[r2SCAN+rVV10+SOC] Cu₅Ag₃ [Amm2]: calculated band gap = 0.0 eV